Computed values

formula & symmetry & case & method & remark & result \\
\hline
(100)-oriented Sn$_4$AuRb$_3$ surface & Pmmn & 7.1 Å thick film & HSE06 & - & mean NN distance 3.044 Å; slab thickness between the outermost nuclei 5.991 Å; shortest interatomic distance 2.827 Å \\
GeI$_2$ & R-3m & atomically thin sheet, 2L & r²SCAN+rVV10 & - & mean NN distance 3.001 Å; thickness between the outermost atoms 10.43 Å; avg. interlayer spacing 6.934 Å \\
(101)-oriented Mo$_5$W$_4$Zr surface & P4/mmm & 12.4 Å thick film & r2SCAN & - & mean NN distance 2.656 Å; slab thickness between the outermost nuclei 11.63 Å; shortest interatomic distance 2.500 Å \\
(10-10)-oriented Ga$_3$MnLa$_3$Ge$_2$ surface & P-62m & 6.2 Å thick film & PBEsol & not the ground state & mean NN distance 2.719 Å; slab thickness between the outermost nuclei 4.949 Å; shortest interatomic distance 2.646 Å \\
Mg2CuAs2O8 & P-1 & (001) surface, 12.4 Å film & HSE06 & - & mean NN distance 1.741 Å; slab thickness between the outermost nuclei 10.89 Å; shortest interatomic distance 1.654 Å \\
(100)-oriented ZnLiKTe$_2$ surface & I-4m2 & 17.3 Å thick film & r2SCAN & - & mean NN distance 2.838 Å; slab thickness between the outermost nuclei 16.97 Å; shortest interatomic distance 2.545 Å \\
Al$_2$PtCa & - & (11-20) slab, approximately 9 Å thick, indexed in the ordered unit cell, with Mg on the outermost Al sites & PBEsol & - & mean NN distance 2.613 Å; thickness between the outermost atoms 6.991 Å; substituent–host nearest-neighbor distance in the film 2.638 Å \\
AlCuMg$_2$ & - & (0001) slab, approximately 13 Å thick, indexed in the ordered unit cell, with Ca on the outermost Mg sites & PBEsol & - & mean NN distance 2.704 Å; thickness between the outermost atoms 12.05 Å; substituent–host nearest-neighbor distance in the film 3.124 Å \\
TiFe2Rh & - & (110) film, about 8 Å thick, with Co for the outermost Fe & PBEsol & - & mean NN distance 2.459 Å; thickness between the outermost atoms 6.361 Å; substituent–host nearest-neighbor distance in the film 2.355 Å \\
ZrTiSn & P-62m & (10-10) surface, 12.9 Å film & r2SCAN & - & mean NN distance 2.828 Å; slab thickness between the outermost nuclei 11.23 Å; shortest interatomic distance 2.706 Å \\
ZrSe$_5$ & Cmcm & atomically thin sheet, 2L & r²SCAN+D3(BJ) & - & mean NN distance 2.545 Å; thickness between the outermost atoms 12.20 Å; avg. interlayer spacing 6.905 Å \\
orthorhombic Cs$_{2}$ZnSi & Cmcm & (010) surface, 11.6 Å thick film & r2SCAN & - & mean NN distance 2.981 Å; slab thickness between the outermost nuclei 12.80 Å; shortest interatomic distance 2.316 Å \\